Simulation summary

Q: What does PET-OMat-S (machine-learned potential) give for ordered Mg0.25Hg0.5Zn0.25Te (space group P3m1) (+3.38% shear strain between [11-20] and [0001]) (remark: without LO-TO splitting)?
A: The highest optical phonon frequency at Γ is 248 cm^-1.